Li2IBr in P4mm was studied in r²SCAN+D4, where its magnetic moment per atom equals 0.00 μB per atom.

Within r2SCAN meta-GGA, Li₃YSb₂ in P3̄m1, No. 164 is found to have a magnetic moment per atom of 0.00 μB per atom.

Within r²SCAN+rVV10 with independent particles and r²SCAN+rVV10's gap, Mg₂Ga₂Se₅ in P3̄m1, No. 164 is found to have an IPA optical dielectric constant of 6.82 and a polarization anisotropy of the absorption onset of 0.36 eV.

ScRhTe in F-43m was studied in optB86b-vdW, where its cell volume per atom equals 20.6 A^3/atom.

Within r2SCAN meta-GGA, double perovskite strontium aluminum niobate is found to have a calculated E_P at the smallest direct gap of 0.00 eV.

Within DFT (PBEsol), CsScO2 in R3m is found to have an ion-clamped dielectric constant of 4.67, a frequency of the softest optical mode at the Brillouin-zone center of 64 cm-1, a max. Gamma-point phonon frequency (incl. LO/TO splitting) of 557 cm-1, an ionic contribution to the static dielectric constant of 20.6 and a mean polar phonon frequency of 199 cm-1.

Within HSE06+D3, SiAsH in P2₁/m, No. 11 is found to have a cell volume per atom of 17.6 A^3/atom.

As measured, TiS2 (P-3m1) has a density of 3.22 g/cm³ (approximate). titanium disulphide in R3̄m, No. 166 was studied in vdW-DF3-opt2, where its ρ equals 3.03 g/cm3, its energy relative to competing phases equals 31 meV per atom and its density of states at the Fermi energy equals 0.11 per eV per atom.

ZnSiP2 in Pna21 was studied in an optimally tuned hybrid (PBE-based, with a spin-orbit correction), where its calculated band gap indirectness (E_dir − E_g) from the optimally tuned hybrid equals 0.00 eV.

lithium tetrasilicate in P2, No. 3 was studied in r²SCAN+rVV10, where its magnetic moment per atom equals 0.00 μB per atom.

Cs₄Na₃NbAs₄ in P4̄2m, No. 111 was studied in at 0 K, r²SCAN, where its max. clamped EO coefficient r_ij equals 0.41 pm/V, its maximum clamped electro-optic figure of merit n³r equals 5.5 pm/V and its largest clamped electro-optic figure of merit n³r/ε with ε along the field equals 0.47 pm/V.

CsCu₄Se₃ in P4/mmm, No. 123 was studied in r²SCAN+rVV10, where its magnetic moment per atom equals 0.00 μB per atom.

CaAuAl in Pnma, No. 62 was studied in r2SCAN meta-GGA, where its magnetic moment per atom equals 0.00 μB per atom.

La₃FeN₄ in Pmmm, No. 47 was studied in r2SCAN meta-GGA, where its ρ equals 6.93 g/cm3, its energy relative to competing phases equals -3 meV per atom, its energy of cohesion equals 5.73 eV/atom and its density of states at the Fermi energy equals 0.04 per eV per atom.

Within r²SCAN+rVV10, NbPSe in Immm, No. 71 is found to have an energy width of the hyperbolic regime of 0.00 eV, a CIE 1976 a,b chroma of 4, a color coordinate L* of 74, a CIELAB a* of -1, a CIE b* of -4 and a lowest plasma energy E_p over electric-field directions of 2.29 eV.

LiBa₂CuP₂ in Pnma, No. 62 was studied in HSE06 hybrid DFT, where its calculated smallest direct band-gap energy E_g,dir equals 0.92 eV.